HfTiRu (Amm2, no. 38) by DFT (r2SCAN) -> occupation n_5d per Hf atom 3.1, DOS-weighted average of E − E_F over occupied Hf 5d states -2.23 eV, occupation n_3d per Ti atom 2.8, DOS-weighted average of E − E_F over occupied Ti 3d states -1.79 eV, occupation n_4d per Ru atom 7.4, DOS-weighted average of E − E_F over occupied Ru 4d states -2.74 eV
Sr2MgAg16 (R3m, no. 160) by DFT (r2SCAN) -> volume per atom 20 Å3/atom
CaPd2SnSb (P4/nmm, no. 129) by DFT (r2SCAN) -> spectral reflectance R(λ) at 450 nm 24 %, spectral reflectance R(λ) at 550 nm 59 %, spectral reflectance R(λ) at 633 nm 68 %, spectral reflectance R(λ) at 650 nm 68 %
Hf2CuZn16 (R3m, no. 160) by DFT (r2SCAN) -> stiffness matrix element C11 210 GPa, stiffness matrix element C12 76.7 GPa, stiffness matrix element C13 64.6 GPa, stiffness matrix element C33 207 GPa, stiffness matrix element C44 66.4 GPa, stiffness matrix element C14 -2.5 GPa
MnNi6Al (P4/mmm, no. 123) by DFT (r2SCAN) -> abs. cross section per particle volume (small sphere in water, 400–700 nm) 14 μm²/μm³, abs. cross section per particle volume (small sphere in water, 700–1350 nm) 5.0 μm²/μm³
CdPd2(PO4)2 (Fddd, no. 70) by r2SCAN with spin–orbit coupling -> VB spin splitting 0.00 meV, linear-in-k valence-band spin-splitting parameter 0.00 eV Å, energy separation of the spin-split conduction bands 0.00 meV, conduction band spin splitting parameter α_c 0.00 eV Å
Ca2ScPuO6 (P21/c) by DFT (r2SCAN) -> magnitude of m_s(Pu) with SOC 2.54 μB, net spin magnetisation including spin-orbit coupling 2.84 μB per formula unit
Na3Tl3PdO8 (R-3m, no. 166) by DFT (r2SCAN) -> average Bader volume per Na atom 8.2 Å^3, average Bader volume per Tl atom 16.6 Å^3, average Bader volume per Pd atom 11.0 Å^3, average Bader volume per O atom 14.8 Å^3